Computed values

formula	symmetry	system	theory	remark	result
ordered Mg₀.₂Cd₀.₄Hg₀.₄Se	I-4m2	(001) plane strained biaxially by +0.8%	DFT-r2SCAN	-	strain energy per atom 0.413 meV per atom; average of the two in-plane principal stresses (tension taken as positive) 0.316 GPa
AgMn₄C₂As	P-6m2	-	DFT-HSE06	doubtful	compression modulus 65 GPa
MgSn4S5	I4/m	-	DFT-HSE06	-	theoretical energy band gap 1.2 eV
C14 Laves phase Co₂Ta	-	+4.5% [11-20] uniaxial strain	TPSS	-	density of states N(E) averaged over approximately E_F ± 0.4 eV 1.450 states/eV per atom
ZnCd4S4Se	P1	-1% uniaxial strain along [010]	DFT-PBEsol	-	theoretical energy band gap 1.0 eV
C₁₂H₁₄N₄O₆Zn	P-1	under 1 GPa pressure	DSH	-	theoretical direct band gap 6.057 eV
Cd2Be2SSe3	P3m1	-	r2SCAN0	-	theoretical direct band gap 3.145 eV
SnCdO₂	Pmm2	under 16 GPa pressure	r2SCAN+D3(BJ)	-	density 8.426 g cm⁻³; average nearest-neighbor distance 2.115 Å; shortest center-to-vertex distance in the O coordination polyhedron 2.065 Å; maximum distance from O to its first-shell neighbors 2.484 Å; (V − V_0)/V_0 -22.48 %
β-SnS	Cmcm	(001) plane strained biaxially by +3%	DFT-HSE06	-	maximum distance from Sn to its first-shell neighbors 2.925 Å; strain component in the direction normal to (001) -1.452 %
NbHf₂AlO₈	I-4m2	-	DFT-HSE06	-	theoretical direct band gap 4.157 eV; median photon energy of the optical transitions 10.28 eV
Nb2PtPd3	Pmm2	-1.5% biaxial strain in the (100) plane	r2SCAN-L	-	density of states N(E) averaged over approximately E_F ± 0.2 eV 0.629 states/eV per atom
ordered GeCdS₁.₅Te₀.₅	Cm	-	DFT-PBEsol	-	heat of formation -0.3 eV/atom